Computed values

According to GGA-PBEsol, LiTh3AsO5 in P4/nmm (temperature: 300) has a lattice thermal conductivity along the most conductive direction at 300 K from the Boltzmann transport equation with PBEsol of 11.11 W/(m·K), an orientation-averaged κ_ph at 300 K with all elements monoisotopic, from PBEsol Boltzmann transport of 8.69 W/(m·K), a PBEsol-BTE ratio of four-phonon to total scattering for heat-transporting modes at T = 300 K of 5 % and a phonon mean free path at 50% cumulative lattice thermal conductivity at 300 K (BTE, PBEsol) of 23.3 nm.